Cs2MoO2S2 (space group P21/c)
functional: r2SCAN+rVV10
formation energy from the elements: -1.76 eV/atom

SrLa2GeN (space group P4/mmm)
functional: r2SCAN+rVV10
unscreened intraband plasma energy: 3.39 eV
unscreened plasma energy (minimum over polarisation directions): 3.06 eV
first (lowest) plasmon energy: 11.55 eV
solar absorptance of an opaque sample: 57 %
visible light transmission (VLT) through a 10 nm film: 35 %
spectral width of the indefinite-permittivity range: 0.00 eV

V11Ru intermetallic (space group Immm)
functional: DFT-r2SCAN
lightness (L*): 80
a*: -1
CIELAB b*: 3
CIELAB chroma C*: 4

Rh4AsP (space group P4/mmm)
functional: DFT-r2SCAN
atomic volume: 14.7 Å3/atom

La2Pt4ZnAl3 intermetallic (space group P-4m2)
functional: DFT-r2SCAN
plasma frequency ω_p: 4.28 eV
root-mean-square Fermi velocity: 4.28 ×10⁵ m/s
ρλ: 12.7 ×10⁻¹⁶ Ω m²
lowest plasma frequency ω_p: 2.73 eV
largest principal plasma frequency: 4.87 eV
product of bulk resistivity and mean free path (ρ_0λ) along the optimal axis: 9.68 ×10⁻¹⁶ Ω m²

cesium thallium technetium fluoride CsTlTcF6 (space group P42nm)
functional: r2SCAN shifted to the HSE06 gap
long-wavelength refractive index: 1.56
optical dielectric constant: 2.43
real refractive index (589 nm): 1.58
long-wavelength birefringence: 0.016
refractive-index anisotropy at 589 nm: 0.017
V_d: 45

lanthanum magnesium copper germanide La2MgCu3Ge4 (space group P-4m2)
functional: DFT-r2SCAN
lightness (L*): 77
a*: 0.00
CIELAB b*: 0.00
CIELAB chroma C*: 1

dysprosium cadmium germanide Dy2CdGe2 (space group P4/mbm)
functional: DFT-r2SCAN
remark: metallic, and in good metals electrons carry most of the heat
carrier thermal conductivity at 300 K according to the Wiedemann–Franz law: 18 W/m-K
ratio of bulk to shear moduli (K/G): 1.56
longitudinal wave speed c_L: 4.18 km s⁻¹
shear sound velocity: 2.46 km s⁻¹
average sound speed v_avg: 2.73 km s⁻¹
T_Debye: 289 K
amorphous limit of the lattice thermal conductivity: 0.64 W/m-K

Ni3AuGe6 (space group R-3m)
functional: DFT-r2SCAN
atomic volume: 15.7 Å3/atom

rubidium copper bismuth arsenide Rb4Cu2BiAs (space group Amm2)
functional: DFT-HSE06
calculated band gap: 1.37 eV

ScMg2Co9 intermetallic (space group R-3m)
functional: r2SCAN+SOC
magnetic anisotropy energy density: 3.30 MJ/m³
magnetic anisotropy energy (MAE): 0.36 meV per magnetic atom
magnetic anisotropy field H_K: 7.8 T
magnetic hardness parameter: 1.92
upper bound on (BH)_max: 223 kJ/m³
magnetic polarization J (spin only): 1.06 T

HfTi5 intermetallic (space group Immm)
functional: DFT-r2SCAN
calculated E_g (with SOC): 0.00 eV

MgHf2Ti3N6 (space group C2/m)
functional: DFT-r2SCAN
mean Bader charge on magnesium atoms: 1.72 e
mean Bader charge on hafnium atoms: 2.17 e
mean Bader charge on titanium atoms: 1.84 e
mean Bader charge on nitrogen atoms: -1.93 e

HfFePt2 intermetallic (space group I4/mmm)
functional: DFT-r2SCAN
worst-axis ρ_0λ: 14.7 ×10⁻¹⁶ Ω m²
spin polarisation of the current: -8 %

Ba6ZnGa2 intermetallic (space group Immm)
functional: DFT-r2SCAN
calculated band gap: 0.00 eV

TlCdTeBr (space group P3m1)
functional: r2SCAN+rVV10
average electron effective mass: 0.22 m₀

ScCoB (space group Pnma)
functional: DFT-r2SCAN
nearest-neighbour Co–B distance: 1.98 Å
nearest-neighbour Sc–B distance: 2.53 Å

indium tantalum sulfide InTaS2 (space group P63/mmc)
functional: DFT-r2SCAN
mean Bader charge on indium atoms: 0.38 e
mean Bader charge on tantalum atoms: 1.71 e
mean Bader charge on sulfur atoms: -1.04 e

strontium titanium niobium oxide Sr4Ti3NbO12 (space group Im-3m)
functional: DFT-HSE06
calculated band gap: 0.00 eV

C2H3O7PU (space group P21/c)
functional: r2SCAN+rVV10
elastic tensor component C46: -3.6 GPa

cesium cobalt sulfide Cs2CoS2 (space group Ibam)
functional: r2SCAN+rVV10 shifted to the HSE06 gap
long-wavelength refractive index: 1.96
optical dielectric constant: 3.86
real refractive index (589 nm): 2.03
long-wavelength birefringence: 0.145
refractive-index anisotropy at 589 nm: 0.182
V_d: 19

KMn(SO4)2 (space group C2/m)
functional: r2SCAN+U
K 3p electron count per atom (filled states): 6.0
VBM-referenced center of mass of the occupied K 3p partial DOS: -11.11 eV
Mn 3d electron count per atom (filled states): 4.9
VBM-referenced center of mass of the occupied Mn 3d partial DOS: -3.48 eV
S 3p electron count per atom (filled states): 1.2
VBM-referenced center of mass of the occupied S 3p partial DOS: -6.52 eV

lanthanum palladium scandium telluride LaPdScTe3 (space group P21/m)
functional: r2SCAN+rVV10
rigidity modulus: 23.8 GPa
E: 62.6 GPa
ν: 0.31
density ρ: 6.88 g/cm³
bulk modulus −V(∂P/∂V): 54.7 GPa
A_U: 1.5

manganese vanadium telluride MnVTe3 (space group P21/m)
functional: r2SCAN+rVV10
Te 5p electron count per atom (filled states): 4.5
Te 5p-band center vs. E_F (occupied states): -3.01 eV